First-principles data

a Si vacancy near the interface of Si2N2O on Si(001), 0.9 Å into the Si from interface 2, at a site bonded to 1 N + 1 O + 2 Si
functional: r²SCAN
remark: one site in one model; one charge is only metastable; a broken-symmetry spin state; the same calculation in HSE06 missed its lab check
Fermi energy relative to the Si VBM at which charge states +1 and 0 are equally stable: -0.16 eV

Si vacancy defect near the (111) Si/SiO2 interface, 1.5 Å into the Si from interface 2, Si coordination 4
functional: HISS
remark: one site in one model; includes a wider rearrangement of the stack; the carrier is trapped on other atoms nearby; the same calculation in HSE06 missed its lab check
Fermi energy relative to the Si VBM at which charge states 0 and -1 are equally stable: 1.26 eV

O_i near the interfaces of HfO2 with a SiO2 interlayer on Si(001), 1.9 Å into the amorphous HfO2 from interface 2, the first interface of SiO2 with HfO2, bonded to 2 Hf + 1 O at charge 0, bonded to 3 Hf at charge -2
functional: HSE
remark: one site in one model; one charge is only metastable; this method missed its lab check
Fermi energy relative to the Si VBM at which charge states 0 and -2 are equally stable: -1.38 eV
depth of the (0/-2) transition level below the Si conduction band edge: 2.50 eV
thermodynamic transition level ε(0/-2) relative to the valence band maximum of amorphous SiO2: 2.13 eV
trap level (0/-2) below E_C of a-SiO2: 5.34 eV
thermodynamic transition level ε(0/-2) relative to the valence band maximum of amorphous HfO2: 1.82 eV
trap level (0/-2) below E_C of a-HfO2: 3.74 eV

an O vacancy with added H near the interface of Si4O5N2 on Si(001), 1.5 Å into the amorphous Si4O5N2 from interface 1
functional: HSE
remark: one site in one model; one charge is only metastable; the passivant doesn't stay bonded at the defect; its rebonding leaves an atom further out short of a bond; this method missed its lab check
Fermi energy relative to the Si VBM at which charge states +1 and 0 are equally stable: 1.41 eV